Simulation summary

compound; case; method; isotropic ¹⁴N hfcc [MHz]; dipolar hyperfine coupling T of ¹⁴N (A∥ = A_iso + 2T) [MHz]; ¹⁴N quadrupole coupling constant e²qQ/h [MHz]; atomic spin population (Voronoi partitioning) [electrons]
AlN; N interstitial adjacent to a N interstitial, charge -1, spin 1/2, about C1 symmetry, nucleus: N with 1 N at 1.33 Å and 3 Al at 1.90 to 2.04 Å, part of the defect and with the most spin; DD-PBE0 on HSE06 geometries; 15.8; 28.2; -5.29; 0.474